KCd2Zn2As3 (R-3m), (11-20) surface, 8.4 Å film | HSE | EA: 3.25 eV
orthorhombic Cd$_{3}$Hg$_{2}$S$_{4}$Te (#44), (100) slab, 8.5 Å thick | r²SCAN | EA: 4.47 eV
monoclinic YFeF$_{6}$ (#12), (100) slab, 10.5 Å thick | HISS | EA: 6.26 eV
tetragonal Li$_{2}$AcBS$_{4}$ (#121), (100) slab, 12.6 Å thick | MS0 | EA: 3.68 eV
monoclinic Rb$_{2}$CaBr$_{4}$ (#12), (001) slab, 8.1 Å thick | HISS | EA: 1.28 eV
tetragonal SrTe$_{2}$ (#140), (100) slab, 10.4 Å thick | PBEsol+D3 | EA: 3.80 eV
tetragonal ScZrTaO$_{6}$ (#102), (100) slab, 4.8 Å thick | GGA-PBEsol | EA: 3.77 eV
tetragonal In$_{2}$AlNAs$_{2}$ (#119), (100) slab, 4.0 Å thick | r2SCAN+D3(BJ) | EA: 4.15 eV